Computed values

Ag4CuAuNb2Te8 [I-4m2] | PET-OMat-S (machine-learned potential) | lowest optical-branch frequency at the BZ center (negative for an imaginary mode): 22.19 1/cm